First-principles data

Calculations on CaW2O6 in C2/m with r2SCAN+U yield a cV(298 K) of 0.335 kJ/(kg K).
Calculations on alpha-Bi2B8O15 with r2SCAN yield a cV(298 K) of 0.458 kJ/(kg K).
With r2SCAN, we obtain for La4Ga2O9 in P21/c a cV(298 K) of 0.365 kJ/(kg K).
With r2SCAN, we obtain for Th(SO4)(OH)2 in Pnma a cV(298 K) of 0.434 kJ/(kg K).
Calculations on EuCl2 in Pnma with r2SCAN+rVV10 yield a cV(298 K) of 0.322 kJ/(kg K).
Calculations on TiP2O6F2 in P-3 with r2SCAN+rVV10 yield a cV(298 K) of 0.727 kJ/(kg K).
Calculations on MgFeCrO4 in Imma with r2SCAN+U yield a cV(298 K) of 0.654 kJ/(kg K).
With r2SCAN+U, we obtain for FeAlTiO5 in Cmc21 a cV(298 K) of 0.677 kJ/(kg K).